compound & symmetry & case & method & surface energy [J/m2] \\
\hline
Ge$_{2}$SiAs$_{3}$ & #12 & (20-1) surface plane, As termination above As and As & r2SCAN+rVV10 & 0.16 \\
Mg5In2 & Ibam & (010) surface, ending in half a plane of Mg over Mg and In & r2SCAN meta-GGA & 0.71 \\
Ti$_{5}$La$_{5}$O$_{17}$ & #58 & (100) surface plane, O (out of 5 O) termination above 4 O (out of 5 O) and O & r2SCAN meta-GGA & 1.23 \\
TaCoB2 & Pnma & (001) surface, ending in B over Ta & r2SCAN meta-GGA & 3.04 \\
Sn$_{3}$La$_{5}$C & #193 & (10-10) surface plane, Sn termination above La & r2SCAN meta-GGA & 0.93 \\
Mg$_{2}$CaSb$_{2}$ & #164 & (10-12) surface plane, Sb termination above Mg & r2SCAN+rVV10 & 0.76 \\
V6O11 & P-1 & (001) surface, ending in O over O and 2 V & r2SCAN meta-GGA & 1.09 \\
NiW$_{3}$B$_{3}$ & #63 & (100) surface plane, NiW3B3 termination above NiW3B3 & r2SCAN meta-GGA & 4.10 \\
InPd$_{3}$Ba$_{3}$ & #63 & (001) surface plane, half a plane of BaPd termination above Ba & r2SCAN meta-GGA & 0.61 \\
ZnKPO$_{4}$ & #33 & (100) surface plane, half a plane of K termination above O, Zn, PO, 2 O, 2 O, PO, Zn, O, 2 K and O & r2SCAN meta-GGA & 0.55 \\
InYBa$_{2}$Se$_{5}$ & #36 & (100) surface plane, InYBa2Se5 termination above InYBa2Se5 & r2SCAN+rVV10 & 0.89 \\
Ge$_{3}$As$_{2}$Se$_{6}$ & #166 & (01-111) surface plane, Se termination above Ge$_{3}$As$_{2}$Se$_{4}$ & r2SCAN+rVV10 & 0.31 \\